{"formula": "orthorhombic Cu6Au5In", "sg": "Cmmm, orthorhombic", "xc": "r2SCAN", "stiffness matrix element C11 [GPa]": 192, "stiffness matrix element C12 [GPa]": 115, "stiffness matrix element C13 [GPa]": 140, "stiffness matrix element C22 [GPa]": 190, "stiffness matrix element C23 [GPa]": 139, "stiffness matrix element C33 [GPa]": 150}
{"formula": "trigonal SrLaNi2As2", "sg": "P-3m1, trigonal", "xc": "r2SCAN", "stiffness matrix element C11 [GPa]": 162, "stiffness matrix element C12 [GPa]": 78.2, "stiffness matrix element C13 [GPa]": 46.2, "stiffness matrix element C33 [GPa]": 126, "stiffness matrix element C44 [GPa]": 41.6, "stiffness matrix element C14 [GPa]": -5.4}
{"formula": "monoclinic As4Se2S3", "sg": "C2/c, monoclinic", "xc": "r²SCAN+rVV10", "remark": "elastically unstable", "stiffness matrix element C46 [GPa]": -0.1}
{"formula": "tetragonal Rh3IrPt4", "sg": "I4/mmm, tetragonal", "xc": "r2SCAN", "stiffness matrix element C11 [GPa]": 416, "stiffness matrix element C12 [GPa]": 214, "stiffness matrix element C13 [GPa]": 232, "stiffness matrix element C33 [GPa]": 406, "stiffness matrix element C44 [GPa]": 149, "stiffness matrix element C66 [GPa]": 122}
{"formula": "MgMnAu6", "sg": "C2/m", "xc": "r2SCAN", "stiffness matrix element C11 [GPa]": 179, "stiffness matrix element C12 [GPa]": 119, "stiffness matrix element C13 [GPa]": 106, "stiffness matrix element C22 [GPa]": 157, "stiffness matrix element C23 [GPa]": 117, "stiffness matrix element C33 [GPa]": 173}
{"formula": "triclinic C7H17EuO11", "sg": "P-1, triclinic", "xc": "r²SCAN+rVV10", "stiffness matrix element C24 [GPa]": -1.2, "stiffness matrix element C25 [GPa]": -8.9, "stiffness matrix element C26 [GPa]": 2.5, "stiffness matrix element C34 [GPa]": 0.9, "stiffness matrix element C35 [GPa]": 0.9, "stiffness matrix element C36 [GPa]": 2.2}
{"formula": "orthorhombic Mg2Ga6Sn", "sg": "Imm2, orthorhombic", "xc": "r2SCAN", "stiffness matrix element C11 [GPa]": 76.8, "stiffness matrix element C12 [GPa]": 29.8, "stiffness matrix element C13 [GPa]": 47.3, "stiffness matrix element C22 [GPa]": 93.3, "stiffness matrix element C23 [GPa]": 50.6, "stiffness matrix element C33 [GPa]": 85.3}
{"formula": "LaGa3Al", "sg": "I4mm", "xc": "r2SCAN", "stiffness matrix element C11 [GPa]": 78.5, "stiffness matrix element C12 [GPa]": 71.3, "stiffness matrix element C13 [GPa]": 58.1, "stiffness matrix element C33 [GPa]": 122, "stiffness matrix element C44 [GPa]": 53.0, "stiffness matrix element C66 [GPa]": 30.7}
{"formula": "Sr5TaN5", "sg": "Pbcm", "xc": "r2SCAN", "stiffness matrix element C11 [GPa]": 140, "stiffness matrix element C12 [GPa]": 41.3, "stiffness matrix element C13 [GPa]": 56.8, "stiffness matrix element C22 [GPa]": 147, "stiffness matrix element C23 [GPa]": 51.0, "stiffness matrix element C33 [GPa]": 132}
{"formula": "YPd6Zn", "sg": "P4/mmm", "xc": "r2SCAN", "stiffness matrix element C11 [GPa]": 174, "stiffness matrix element C12 [GPa]": 129, "stiffness matrix element C13 [GPa]": 141, "stiffness matrix element C33 [GPa]": 175, "stiffness matrix element C44 [GPa]": 72.8, "stiffness matrix element C66 [GPa]": 58.2}
{"formula": "TlAgV2O6", "sg": "C2/c", "xc": "r2SCAN", "stiffness matrix element C44 [GPa]": 10.4, "stiffness matrix element C55 [GPa]": 11.9, "stiffness matrix element C66 [GPa]": 17.3, "stiffness matrix element C15 [GPa]": 2.4, "stiffness matrix element C25 [GPa]": 2.8, "stiffness matrix element C35 [GPa]": 2.7}
{"formula": "La5Ge3N", "sg": "I4/mcm", "xc": "r2SCAN", "stiffness matrix element C11 [GPa]": 88.7, "stiffness matrix element C12 [GPa]": 7.7, "stiffness matrix element C13 [GPa]": 32.4, "stiffness matrix element C33 [GPa]": 95.3, "stiffness matrix element C44 [GPa]": 42.9, "stiffness matrix element C66 [GPa]": 25.0}
{"formula": "Pb2B2O5", "sg": "P1", "xc": "r2SCAN", "stiffness matrix element C11 [GPa]": 83.2, "stiffness matrix element C12 [GPa]": 39.5, "stiffness matrix element C13 [GPa]": 24.2, "stiffness matrix element C22 [GPa]": 101, "stiffness matrix element C23 [GPa]": 30.2, "stiffness matrix element C33 [GPa]": 108}
{"formula": "triclinic C14H16", "sg": "P-1, triclinic", "xc": "r²SCAN+rVV10", "stiffness matrix element C11 [GPa]": 22.1, "stiffness matrix element C12 [GPa]": 5.6, "stiffness matrix element C13 [GPa]": 4.4, "stiffness matrix element C22 [GPa]": 30.9, "stiffness matrix element C23 [GPa]": 4.6, "stiffness matrix element C33 [GPa]": 20.5}
{"formula": "tetragonal BaPtAgSb2", "sg": "P4/nmm, tetragonal", "xc": "r²SCAN+rVV10", "stiffness matrix element C11 [GPa]": 122, "stiffness matrix element C12 [GPa]": 50.3, "stiffness matrix element C13 [GPa]": 59.9, "stiffness matrix element C33 [GPa]": 118, "stiffness matrix element C44 [GPa]": 36.8, "stiffness matrix element C66 [GPa]": 31.9}
{"formula": "monoclinic Ba8PdO2", "sg": "C2/m, monoclinic", "xc": "r²SCAN+rVV10", "stiffness matrix element C46 [GPa]": -0.2}
{"formula": "hexagonal LiCo6P4", "sg": "P-6m2, hexagonal", "xc": "r2SCAN", "stiffness matrix element C11 [GPa]": 389, "stiffness matrix element C12 [GPa]": 120, "stiffness matrix element C13 [GPa]": 141, "stiffness matrix element C33 [GPa]": 311, "stiffness matrix element C44 [GPa]": 100}
{"formula": "tetragonal La5ZnSn2", "sg": "I4/mcm, tetragonal", "xc": "r2SCAN", "stiffness matrix element C11 [GPa]": 81.7, "stiffness matrix element C12 [GPa]": 19.4, "stiffness matrix element C13 [GPa]": 37.8, "stiffness matrix element C33 [GPa]": 38.6, "stiffness matrix element C44 [GPa]": 22.9, "stiffness matrix element C66 [GPa]": 21.8}
{"formula": "NH4VO(PO4)·H2O", "sg": "P21", "xc": "r²SCAN+U+rVV10", "stiffness matrix element C11 [GPa]": 106, "stiffness matrix element C12 [GPa]": 21.5, "stiffness matrix element C13 [GPa]": 13.0, "stiffness matrix element C22 [GPa]": 94.3, "stiffness matrix element C23 [GPa]": 16.5, "stiffness matrix element C33 [GPa]": 9.0}
{"formula": "monoclinic Fe7Ni3", "sg": "C2/m, monoclinic", "xc": "r2SCAN", "stiffness matrix element C11 [GPa]": 259, "stiffness matrix element C12 [GPa]": 172, "stiffness matrix element C13 [GPa]": 125, "stiffness matrix element C22 [GPa]": 216, "stiffness matrix element C23 [GPa]": 175, "stiffness matrix element C33 [GPa]": 255}
{"formula": "monoclinic La4SnBiTe2", "sg": "P2/m, monoclinic", "xc": "r²SCAN+rVV10", "stiffness matrix element C44 [GPa]": 47.2, "stiffness matrix element C55 [GPa]": 46.2, "stiffness matrix element C66 [GPa]": 32.3, "stiffness matrix element C15 [GPa]": -20.7, "stiffness matrix element C25 [GPa]": 19.7, "stiffness matrix element C35 [GPa]": -0.4}
{"formula": "cubic KMg4Mn6O15", "sg": "Im-3m, cubic", "xc": "r²SCAN+U", "stiffness matrix element C11 [GPa]": 220, "stiffness matrix element C12 [GPa]": 79.3, "stiffness matrix element C44 [GPa]": 88.2}
{"formula": "triclinic C26H14F4I2N6", "sg": "P-1, triclinic", "xc": "r²SCAN+rVV10", "stiffness matrix element C11 [GPa]": 27.0, "stiffness matrix element C12 [GPa]": 7.8, "stiffness matrix element C13 [GPa]": 10.9, "stiffness matrix element C22 [GPa]": 18.1, "stiffness matrix element C23 [GPa]": 10.4, "stiffness matrix element C33 [GPa]": 15.2}
{"formula": "rhombohedral Ca3Ni2PdPt6", "sg": "R-3m, rhombohedral", "xc": "r2SCAN", "stiffness matrix element C11 [GPa]": 255, "stiffness matrix element C12 [GPa]": 110, "stiffness matrix element C13 [GPa]": 87.3, "stiffness matrix element C33 [GPa]": 239, "stiffness matrix element C44 [GPa]": 51.2, "stiffness matrix element C14 [GPa]": 13.0}
{"formula": "triclinic C16H20CaO12P2", "sg": "P-1, triclinic", "xc": "r²SCAN+rVV10", "stiffness matrix element C44 [GPa]": 10.3, "stiffness matrix element C55 [GPa]": 16.9, "stiffness matrix element C66 [GPa]": 11.3, "stiffness matrix element C14 [GPa]": 0.0, "stiffness matrix element C15 [GPa]": -13.9, "stiffness matrix element C16 [GPa]": -1.8}
{"formula": "triclinic Zn3Ga2Al2", "sg": "P-1, triclinic", "xc": "r2SCAN", "stiffness matrix element C44 [GPa]": 16.1, "stiffness matrix element C55 [GPa]": 26.6, "stiffness matrix element C66 [GPa]": 28.9, "stiffness matrix element C14 [GPa]": -0.1, "stiffness matrix element C15 [GPa]": -0.2, "stiffness matrix element C16 [GPa]": -9.6}
{"formula": "Cs2C2O4", "sg": "P21/c", "xc": "r2SCAN", "stiffness matrix element C46 [GPa]": 1.6}
{"formula": "monoclinic AlWO4", "sg": "P21/c, monoclinic", "xc": "r²SCAN+U", "stiffness matrix element C44 [GPa]": 168, "stiffness matrix element C55 [GPa]": 124, "stiffness matrix element C66 [GPa]": 185, "stiffness matrix element C15 [GPa]": 61.2, "stiffness matrix element C25 [GPa]": -21.6, "stiffness matrix element C35 [GPa]": 21.8}
{"formula": "V2PdPt3", "sg": "Pmm2", "xc": "r2SCAN", "stiffness matrix element C44 [GPa]": 146, "stiffness matrix element C55 [GPa]": 67.4, "stiffness matrix element C66 [GPa]": 143}
{"formula": "CaNF", "sg": "C2/m", "xc": "r2SCAN", "stiffness matrix element C11 [GPa]": 97.3, "stiffness matrix element C12 [GPa]": 49.7, "stiffness matrix element C13 [GPa]": 50.7, "stiffness matrix element C22 [GPa]": 147, "stiffness matrix element C23 [GPa]": 68.3, "stiffness matrix element C33 [GPa]": 152}
{"formula": "monoclinic Y2MnFeO6", "sg": "P21/c, monoclinic", "xc": "r²SCAN+U", "stiffness matrix element C44 [GPa]": 114, "stiffness matrix element C55 [GPa]": 88.7, "stiffness matrix element C66 [GPa]": 44.8, "stiffness matrix element C15 [GPa]": -9.9, "stiffness matrix element C25 [GPa]": 6.5, "stiffness matrix element C35 [GPa]": -10.9}
{"formula": "orthorhombic ordered Ta0.5Nb0.5WB2", "sg": "Pmm2, orthorhombic", "xc": "r2SCAN", "stiffness matrix element C11 [GPa]": 585, "stiffness matrix element C12 [GPa]": 200, "stiffness matrix element C13 [GPa]": 194, "stiffness matrix element C22 [GPa]": 540, "stiffness matrix element C23 [GPa]": 211, "stiffness matrix element C33 [GPa]": 569}